crystal & space group & case & theory & remark & result \\
\hline
gold copper indium sulfide (AuCuIn$_2$S$_4$) & I$\bar{4}$, No. 82 & - & HSE06 hybrid DFT & - & conduction-band effective mass 0.11 m₀ \\
indium aluminum phosphide (In$_2$Al$_3$P$_5$) & R3m, No. 160 & - & DFT (PBEsol) & - & transverse elastic wave velocity in the polycrystal 3.368 km s⁻¹; elastic-constant Debye temperature T$_D$ 397.0 K \\
wolframite-type NiMoO$_4$ & - & +1.2% strain applied along the [100] axis & PET-OMat-S (machine-learned potential) & not the ground state & lowest ω$_{opt}$(Γ) (< 0 if imaginary) 109.4 cm^-1 \\
AuNO2F6 & P2/m & - & PBEsol+D3(BJ) & - & ΔH$_f$ -0.81 eV atom⁻¹ \\
Ta-Ru-Co-Zn compound TaRuCoZn & F$\bar{4}$3m, No. 216 & - & HISS & doubtful & calculated electronic band gap 0.56 eV \\
calcium magnesium selenide (CaMgSe$_2$) & R3m, No. 160 & - & DFT-LDA & - & conduction-band effective mass 0.73 m₀ \\
lithium tin lead bromide (Li$_2$SnPbBr$_6$) & Pm, No. 6 & - & r2SCAN meta-GGA & - & volume 32.4 Å³/atom \\
N2 Si1 Zn1 & I$\bar{4}$2d, No. 122 & at p = 1.5 GPa & r2SCAN meta-GGA & - & a-axis lattice constant 4.434 Å; lattice constant c 8.282 Å; calculated density 4.955 g/cc; mean nearest-neighbor separation 1.816 Å; minimum first-shell distance around Si 1.743 Å; distance from silicon to the furthest atom in its first coordination sphere 1.743 Å \\
Ga2MoTa2V & P-4m2 & - & PET-OMat-S (machine-learned potential) & - & lowest ω$_{opt}$(Γ) (< 0 if imaginary) 69.25 cm^-1 \\
yttrium nickel zinc silicide (Y$_2$NiZnSi$_2$) & Pmm2, No. 25 & - & r2SCAN meta-GGA & without LO-TO splitting & maximum zone-center phonon frequency (no LO-TO splitting) 374 cm^-1 \\
As1 Ga1 In3 P3 & R3m, No. 160 & - & r²SCAN+rVV10 & - & volume 24.8 Å³/atom \\
Ba4Au2AsP & P2/m & - & r2SCAN meta-GGA & without LO-TO splitting & maximum zone-center phonon frequency (no LO-TO splitting) 197 cm^-1 \\